According to PBEsol, a neutral V_Ru center in AgPRuSr (P4/nmm, no. 129) (32-atom cell) has a density of states N(E) averaged over approximately E_F ± 0.4 eV of 0.462 states/eV per atom.